Relaxed structures from a DFT study of (1,5-cyclooctadiene)(ethylcyclopentadienyl)iridium adsorbed on hydroxylated α-Al2O3(0001), with 15.3 bridging OH per nm²

They can include metastable forms and reference structures, such as a clean host or a free molecule. Learned potentials proposed many of the starting structures, and made any amorphous part.

A slab (Al49C15H42IrO84), relaxed in r2SCAN+rVV10 with the first 35 atoms held:
191
Lattice="12.5758 0 0 -6.2879 10.891 0 0 0 31" pbc="T T F"
Al 0.001 0 5
Al 8.085 1.556 5
Al 3.594 3.112 5
Al -0.897 4.668 5
Al 7.187 6.224 5
Al 2.696 7.78 5
Al -1.796 9.335 5
O 11.002 0.59 5.137
O 1.299 1.069 5.137
O 3.871 1.453 5.137
O 6.511 2.146 5.137
O 9.383 2.625 5.137
O -0.621 3.009 5.137
O 2.019 3.702 5.137
O 4.892 4.181 5.137
O 7.464 4.565 5.137
O -2.472 5.258 5.137
O 0.401 5.737 5.137
O 2.972 6.121 5.137
O 5.612 6.814 5.137
O -4.091 7.293 5.137
O -1.519 7.677 5.137
O 1.121 8.369 5.137
O 3.994 8.848 5.137
O 6.565 9.233 5.137
O -3.37 9.925 5.137
O -0.498 10.404 5.137
O 2.074 10.789 5.137
Al 5.391 1.038 6.002
Al 0.899 2.594 6.002
Al 8.984 4.149 6.002
Al 4.492 5.705 6.002
Al 0.001 7.261 6.002
Al -4.49 8.817 6.002
Al 3.594 10.373 6.002
Al 2.696 0.519 6.281
Al 10.78 2.075 6.28
Al 6.289 3.632 6.281
Al 1.797 5.187 6.281
Al -2.694 6.743 6.282
Al 5.391 8.298 6.282
Al 0.899 9.854 6.28
O 4.275 0.065 7.282
O 6.789 0.559 7.277
O 9.598 0.933 7.278
O -0.216 1.621 7.281
O 2.298 2.114 7.277
O 5.106 2.489 7.278
O 7.868 3.177 7.28
O 10.382 3.671 7.278
O 0.615 4.045 7.278
O 3.377 4.733 7.279
O 5.891 5.228 7.278
O 8.7 5.601 7.28
O -1.115 6.289 7.281
O 1.399 6.783 7.278
O 4.209 7.157 7.279
O 6.971 7.845 7.282
O -3.092 8.338 7.28
O -0.284 8.712 7.279
O 2.479 9.4 7.28
O 4.993 9.894 7.279
O -4.774 10.268 7.28
Al 8.086 1.554 8.146
Al 3.594 3.111 8.148
Al -0.897 4.666 8.151
Al 7.188 6.222 8.154
Al 2.696 7.778 8.151
Al -1.795 9.334 8.153
Al -6.286 10.889 8.152
Al 5.388 1.037 8.611
Al 0.896 2.593 8.61
Al 8.981 4.151 8.611
Al 4.49 5.707 8.611
Al -0.002 7.263 8.612
Al -4.493 8.817 8.614
Al 3.592 10.372 8.611
O 8.36 0.121 9.46
O 11.187 0.477 9.468
O 1.113 0.964 9.467
O 3.871 1.676 9.466
O 6.692 2.035 9.466
O 9.201 2.518 9.462
O -0.621 3.232 9.463
O 2.203 3.588 9.462
O 4.707 4.076 9.462
O 7.461 4.789 9.463
O -2.288 5.145 9.47
O 0.214 5.632 9.466
O 2.97 6.346 9.46
O 5.796 6.701 9.472
O 8.299 7.188 9.47
O -1.521 7.9 9.466
O 1.304 8.258 9.468
O 3.808 8.744 9.467
O 6.565 9.455 9.466
O -3.187 9.813 9.472
O -0.685 10.299 9.468
Al 2.696 0.518 10.389
Al 10.784 2.073 10.386
Al 6.286 3.631 10.386
Al 1.797 5.186 10.383
Al -2.692 6.741 10.39
Al 5.391 8.297 10.391
Al 0.9 9.853 10.39
Al 12.555 0.019 10.724
Al 8.069 1.572 10.71
Al 3.573 3.131 10.715
Al -0.917 4.688 10.724
Al 7.166 6.244 10.728
Al 2.671 7.8 10.723
Al -1.817 9.355 10.726
O 6.936 0.451 11.598
H 4.828 0.608 11.629
O 9.606 1.099 11.564
O -0.421 1.541 11.629
O 2.447 2.003 11.61
O 5.109 2.67 11.585
O 7.677 3.106 11.601
O -2.039 3.553 11.612
H 8.423 3.731 11.605
O 0.624 4.209 11.566
O 3.17 4.657 11.606
O 6.042 5.111 11.615
H 3.917 5.278 11.629
O 8.71 5.763 11.567
O -1.32 6.209 11.63
O 1.548 6.667 11.609
O 4.213 7.324 11.569
O 6.764 7.764 11.633
O -2.942 8.224 11.614
O -0.276 8.883 11.572
O 2.27 9.322 11.627
O 5.142 9.779 11.612
O -4.766 10.438 11.572
O -2.213 10.883 11.632
H 0.333 2.155 11.65
H -0.565 6.821 11.654
H 7.518 8.378 11.657
H 3.021 9.938 11.654
H 2.838 1.72 12.441
H -1.633 3.263 12.432
H 1.942 6.384 12.438
H -2.551 7.934 12.441
H 5.533 9.492 12.441
H 7.288 0.187 12.452
H 9.778 1.328 12.477
H 5.219 2.978 12.489
H 0.803 4.456 12.474
H 6.413 4.83 12.456
H 8.882 5.989 12.48
H 4.366 7.58 12.479
H -0.096 9.125 12.48
H -4.609 10.705 12.478
H 7.054 2.387 13.476
H 3.611 3.437 13.792
H 8.979 3.675 13.804
H 4.54 5.607 13.785
H 4.986 0.705 13.971
C 6.776 1.983 14.441
H 2.975 5.881 14.528
C 5.673 1.096 14.711
C 3.952 5.394 14.681
C 3.793 3.89 14.764
C 8.871 4.124 14.791
H 8.005 4.791 14.753
H 9.763 4.723 14.988
H 5.267 6.833 15.617
C 7.46 2.215 15.668
H 2.703 2.282 15.688
H 9.558 2.41 15.9
Ir 5.31 2.937 15.875
C 8.677 3.064 15.869
C 3.22 3.217 15.899
C 4.668 5.966 15.91
C 5.725 0.724 16.096
H 5.056 0.046 16.603
C 5.576 4.924 16.552
H 6.631 5.194 16.57
H 3.951 6.334 16.648
C 6.805 1.434 16.68
H 2.323 4.969 16.774
H 8.624 3.533 16.858
C 2.671 3.984 17.098
H 1.79 3.469 17.488
C 5.131 4.085 17.631
H 7.089 1.408 17.723
C 3.728 4.113 18.199
H 5.888 3.805 18.363
H 3.569 5.016 18.806
H 3.636 3.264 18.882

A slab (Al49C15H42IrO84), relaxed in r2SCAN+rVV10 with the first 35 atoms held:
191
Lattice="12.5758 0 0 -6.2879 10.891 0 0 0 31" pbc="T T F"
Al 0.001 0 5
Al 8.085 1.556 5
Al 3.594 3.112 5
Al -0.897 4.668 5
Al 7.187 6.224 5
Al 2.696 7.78 5
Al -1.796 9.335 5
O 11.002 0.59 5.137
O 1.299 1.069 5.137
O 3.871 1.453 5.137
O 6.511 2.146 5.137
O 9.383 2.625 5.137
O -0.621 3.009 5.137
O 2.019 3.702 5.137
O 4.892 4.181 5.137
O 7.464 4.565 5.137
O -2.472 5.258 5.137
O 0.401 5.737 5.137
O 2.972 6.121 5.137
O 5.612 6.814 5.137
O -4.091 7.293 5.137
O -1.519 7.677 5.137
O 1.121 8.369 5.137
O 3.994 8.848 5.137
O 6.565 9.233 5.137
O -3.37 9.925 5.137
O -0.498 10.404 5.137
O 2.074 10.789 5.137
Al 5.391 1.038 6.002
Al 0.899 2.594 6.002
Al 8.984 4.149 6.002
Al 4.492 5.705 6.002
Al 0.001 7.261 6.002
Al -4.49 8.817 6.002
Al 3.594 10.373 6.002
Al 2.696 0.52 6.28
Al 10.78 2.075 6.281
Al 6.289 3.631 6.281
Al 1.797 5.187 6.281
Al -2.694 6.742 6.281
Al 5.39 8.298 6.281
Al 0.899 9.854 6.281
O 4.274 0.066 7.282
O 6.787 0.56 7.278
O 9.597 0.933 7.278
O -0.216 1.623 7.278
O 2.298 2.117 7.277
O 5.106 2.49 7.279
O 7.868 3.177 7.282
O 10.381 3.671 7.279
O 0.615 4.046 7.28
O 3.377 4.734 7.282
O 5.89 5.227 7.279
O 8.699 5.6 7.279
O -1.115 6.289 7.282
O 1.399 6.782 7.278
O 4.208 7.156 7.279
O 6.97 7.844 7.281
O -3.092 8.339 7.28
O -0.284 8.712 7.279
O 2.479 9.4 7.279
O 4.993 9.894 7.276
O -4.774 10.268 7.277
Al 0.002 0.001 8.144
Al 2.695 7.779 8.149
Al 8.085 1.553 8.153
Al 3.595 3.111 8.152
Al -0.898 4.666 8.154
Al 7.188 6.222 8.152
Al -1.795 9.335 8.152
Al 5.387 1.04 8.612
Al 0.896 2.598 8.611
Al 8.98 4.148 8.613
Al 4.489 5.706 8.612
Al -0.004 7.26 8.612
Al -4.493 8.817 8.61
Al 3.59 10.375 8.61
O 8.355 0.119 9.458
O 11.19 0.48 9.459
O 1.117 0.968 9.459
O 3.869 1.679 9.464
O 6.694 2.033 9.47
O 9.195 2.518 9.467
O -0.624 3.234 9.463
O 2.203 3.592 9.47
O 4.706 4.078 9.468
O 7.461 4.788 9.465
O -2.29 5.146 9.47
O 0.213 5.633 9.469
O 2.972 6.345 9.467
O 5.793 6.701 9.473
O 8.298 7.187 9.466
O -1.523 7.901 9.466
O 1.303 8.256 9.464
O 3.808 8.744 9.463
O 6.568 9.457 9.463
O -3.191 9.814 9.474
O -0.687 10.3 9.466
Al 2.699 0.522 10.387
Al 10.779 2.074 10.388
Al 6.291 3.628 10.388
Al 1.797 5.187 10.391
Al -2.695 6.74 10.39
Al 5.392 8.299 10.388
Al 0.895 9.852 10.383
Al 12.559 0.022 10.704
Al 8.063 1.574 10.728
Al 3.573 3.137 10.723
Al -0.922 4.687 10.728
Al 7.163 6.241 10.723
Al 2.673 7.799 10.717
Al -1.821 9.356 10.725
O 9.61 1.092 11.549
O 6.939 0.442 11.614
H 4.827 0.601 11.648
O -0.413 1.547 11.611
O 2.452 2.005 11.615
H 0.331 2.173 11.634
O 5.114 2.657 11.57
O 7.662 3.097 11.63
O -2.052 3.555 11.605
O 0.621 4.211 11.57
O 3.17 4.656 11.632
O 6.044 5.111 11.62
O 8.704 5.77 11.571
O -1.323 6.21 11.63
O 1.548 6.67 11.611
O 4.21 7.337 11.585
O 6.768 7.767 11.621
O -2.95 8.226 11.612
H 7.53 8.37 11.633
O -0.28 8.879 11.57
O 2.27 9.325 11.612
O 5.149 9.782 11.597
H 3.012 9.954 11.608
O -4.775 10.462 11.589
O -2.216 10.879 11.628
H 8.423 3.702 11.653
H 3.922 5.272 11.661
H -0.571 6.826 11.654
H 7.327 0.165 12.448
H 2.854 1.73 12.443
H 6.46 4.81 12.432
H 1.943 6.388 12.439
H -2.566 7.943 12.445
H 5.527 9.51 12.439
H -4.672 10.876 12.448
H 9.811 1.194 12.48
H 5.282 2.915 12.475
H -1.703 3.267 12.452
H 0.788 4.46 12.478
H 8.868 6.026 12.479
H 4.337 7.655 12.48
H -0.113 9.148 12.473
H 11.569 0.476 13.596
H 3.633 9.617 13.619
H -5.143 9.257 13.696
H 2.89 0.059 14.084
H 5.856 7.173 14.179
C 10.949 0.403 14.486
H 1.448 1.006 14.536
C 3.67 10.25 14.499
H 10.037 2.369 14.634
H 1.565 9.868 14.603
C 7.108 8.954 14.68
C 2.41 0.623 14.89
C 6.276 7.816 14.938
H 3.053 1.476 15.114
H -0.858 2.267 15.135
H 8.3 0.575 15.162
C 10.76 1.738 15.177
C 2.317 10.414 15.182
Ir 5.288 9.751 15.777
C -5.059 9.533 15.924
C -4.072 10.641 16.126
C 6.123 7.7 16.336
H -3.105 10.211 16.416
C 10.341 1.562 16.64
H 2.049 8.827 16.611
C 2.354 9.877 16.618
H 9.253 1.609 16.743
H 5.534 6.959 16.854
H 1.89 0.364 16.97
C 6.86 8.772 16.951
C 10.852 0.236 17.194
H 10.733 2.384 17.243
C 3.753 9.937 17.197
H 1.638 10.402 17.266
H 11.554 0.337 18.02
H 6.964 8.936 18.014
H 3.907 9.254 18.032
